{"compound": "reaction W(C6H6)2* → W(cyclo[CCHCHCHCHCH])(C6H6)* + H* on Si-terminated tetragonal WSi2(112)", "method": "rev-vdW-DF2", "remark": "this method puts whole depositions too far uphill", "ΔE of reaction with adsorbates at infinite separation [eV]": -2.10}
{"compound": "the Σ5 (210)[001] symmetric tilt grain boundary in diamond-cubic C", "method": "r²SCAN", "remark": "not checked against measurements", "Griffith work of fracture to the crystal's plain, relaxed surfaces [J m⁻²]": 9.40, "perfect-crystal cleavage energy for the planes of the boundary [J m⁻²]": 12.28}
{"compound": "inward diffusion of O at the Ru/Si-terminated CsCl-type RuSi(110) surface", "system": "the most weakly bound atom of an adsorbed layer of 5.5 O atoms/nm² (4 per cell), with the others left on the surface, from its most stable site on the surface to that 2.15 to 4.3 Å deep", "method": "rev-vdW-DF2", "remark": "not checked against measurements; the layer reconstructs the surface, and other reconstructions may be lower", "overall ΔE‡ (no ZPE correction) [eV]": 3.69, "zero-point energy (ZPE) contribution to the activation barrier [eV]": -0.02, "preexponential factor A at 300 °C [s⁻¹]": 6.4e+12}
{"compound": "H-terminated Si(001)-(2×1)", "system": "band of the wag of GeH2 bonded to two Si (mixed with the twist of GeH2 bonded to two Si; 2 modes per cell) at the reacting site before the step H* + H* → H2(g) (with one atom from each of two neighbouring top atoms that aren't dimerised (GeH-H and GeH-H); each site atom also has an outer H), slab model with a cell area of 2.4 nm²", "method": "PBEsol", "intensity-weighted band centre (harmonic) [cm⁻¹]": 567}
{"compound": "clean Au(111)", "system": "ordered monolayer of the carboxylic acid C9H18O2 (R-COOH → RCOO* + ½ H2, R = octyl), coverage 3.92 molecules nm⁻², 2 per surface cell", "method": "rev-vdW-DF2", "remark": "without the herringbone reconstruction", "number of gauche dihedrals in the tail chains [per cell]": 0, "average number of molecule–surface bonds [per molecule]": 2, "mean O_ads–Au_surf bond length [Å]": 2.25}
{"compound": "Si replacing Ru at the coincidence heterointerface of RuAl(110) and the N-terminated (111) face of TiN", "system": "area per solute 1.64 nm², supercell with 13:21 surface cells, rotation angle 11.3°, in-plane strains in TiN of 1.7% and -1.2%", "method": "PBEsol", "remark": "the same calculation in r2SCAN missed its lab check; an idealized interface, with no sites tried inside the TiN", "effect of solute on work of separation, per solute atom, Rice-Wang (positive = cohesion-enhancing, negative = embrittling), TiN-side fracture surface carrying the solute [eV]": -0.89}
{"compound": "clean Ru(0001)", "system": "ordered monolayer of the phosphonic acid C4H11O3P (R-PO(OH)2 → RPO3* + H2, R = butyl), coverage 3.97 molecules nm⁻², 1 per surface cell", "method": "rev-vdW-DF2", "remark": "this kind of calculation missed its lab check", "adlayer thickness from the outermost atom of the uncoated surface to that of the adsorbates, disregarding hydrogen [Å]": 6.8}
{"compound": "non-crystalline SiO2 with 4.1 surface OH groups per square nanometer", "system": "reaction [CO2]H* + RuO4 → [CO2]ORuO2(OH)* at a full inhibitor layer of HCOOH (bound by HCOOH + OH* → CHO2* + H2O; 4.1 per nm²), 1.45 nm² periodic slab model", "method": "optB88-vdW//r2SCAN+rVV10", "remark": "not checked against measurements; an unconfirmed saddle; one patch of a glass that a learned potential made; the slab has a lower form", "transition-state energy relative to the separated reactants [eV]": 0.13, "activation barrier relative to the adsorbed state [eV]": 0.88}